Ni2MgTeO6 in #14 was studied in r2SCAN+U, where its mean phonon frequency (Mg) equals 280 cm-1, its mean phonon frequency (Ni) equals 207 cm-1, its mean phonon frequency (Te) equals 263 cm-1 and its mean phonon frequency (O) equals 470 cm-1.

Ba5Ga6O14 in Cmc21 was studied in r²SCAN (remark: signs depend on the cell's orientation), where its second-harmonic coefficient (d32) equals -0.23 pm/V, its second-harmonic coefficient (d33) equals 0.12 pm/V and its second-harmonic coefficient (d31) equals 0.08 pm/V.

CuSbSe3 in #36 was studied in r2SCAN+rVV10 (remark: has imaginary modes; without LO-TO splitting), where its highest zone-center phonon equals 240 cm-1.

Bi2MgO5 in Cmcm was studied in r²SCAN, where its nearest neighbours (Mg–O) equals 2.04 Å and its nearest neighbours (Bi–O) equals 2.12 Å.